crystal, space group, theory, formation energy [eV per atom]
rhombohedral Sc2AsTe, #166, PBEsol, -1.37